We ran r2SCAN+rVV10 on a polar o-phase (Pca21) ZrO₂ (011) film with 12 layers of metal ions and vacuum on both sides (polarization along c, 1 F⁻ adsorbed on the positive surface and 1 O replaced by F on the negative surface per 38 Å² cell) (remark: not checked against measurements; the k-mesh can miss a band edge) and found that its ionization potential of the positively poled surface is 8.16 eV, its ionization energy of the negative polar surface is 6.08 eV, its depth of the conduction band minimum below the vacuum level of the positive polar face is 4.36 eV, its EA (negative polar face) is 2.27 eV and its theoretical band gap (counting any surface states) is 3.8 eV.